Computed values

Crystal, Symmetry, Functional, C11 [GPa], C12 [GPa], C13 [GPa], C22 [GPa], C23 [GPa], C33 [GPa]
GaNi8Ge2, Immm, r²SCAN, 281, 171, 154, 232, 155, 241